Calculated properties

CaNiCu (space group Imma) / DFT (PBEsol) / formation energy: -0.15 eV per atom
Fe2Mn5CoAl4 (space group No. 107) / DFT (PBEsol) (remark: doubtful) / formation energy: -0.16 eV per atom
Li2Sr2PSb (space group P-6m2) / r2SCAN meta-GGA / formation energy: -1.11 eV per atom
CaAl2B2O7 (space group R32) / r2SCAN meta-GGA / formation energy: -3.11 eV per atom
YZrZn2 (space group No. 38) / PET-MAD-S 1.6 (machine-learned potential) / formation energy: -0.29 eV per atom
Ca3La3As2PS3 (space group No. 8) / LAK (remark: doubtful: it includes the strain energy of another functional's geometry) / formation energy: -2.03 eV per atom
RbAgCdTe2 (space group I-4m2) / HSE06 hybrid DFT / formation energy: -0.70 eV per atom
Fe2CoPt6Ni3 (space group No. 12) / r2SCAN meta-GGA / formation energy: -0.25 eV per atom
Ti2Pt2GeSi (space group No. 160) / r2SCAN meta-GGA / formation energy: -1.03 eV per atom
PtSe2O8 (space group No. 12) / optB88-vdW (remark: doubtful: it includes the strain energy of another functional's geometry) / formation energy: -0.49 eV per atom
Y2Ag2Se3S (space group No. 8) / DFT (PBEsol) / formation energy: -1.25 eV per atom
Cd2Si2AsP3 (space group No. 5) / PET-MAD-S 1.6 (machine-learned potential) / formation energy: -0.26 eV per atom